Calculations on a Ga atom (bonded to 4 O at 1.78 to 1.93 Å) in reduced-density amorphous InGaZnO₄ (ρ = 4.75 g cm⁻³) (defect-free, melt-quenched sample 3) with HSE06 on r2SCAN geometries (remark: such values missed their lab check; a learned potential made the glass) yield a ⁷¹Ga quadrupole coupling constant (C_Q) of 25.9 MHz.